At the HISS level, a defect pair of the hydrogen interstitial and the oxygen interstitial in β-silicon nitride (net spin 1 μB at charge -2 and 0 μB at charge -3, in a metastable form at charge -3) (remark: one charge is never the lowest (negative U); the pair isn't bound at some charges; such values missed their lab check) shows an emission width at 0 K (hole capture at charge -3) of 0.83 eV. According to LAK on r2SCAN geometries, an In atom (bonded to 5 O; 3.64 Å from the defect) at interstitial H (charge -1; as H on metal; nearest metals Zn at 1.6 Å, Ga at 1.8 Å, In at 3.0 Å, Zn at 3.5 Å and In at 3.5 Å) in amorphous In-Ga-Zn-O (In:Ga:Zn = 2:1:2) (remark: such values missed their lab check, which had only other elements; a learned potential made the glass; usually not the lowest form at this charge; includes a lasting rearrangement of the glass) has a quadrupole coupling C_Q of ¹¹⁵In of 281 MHz.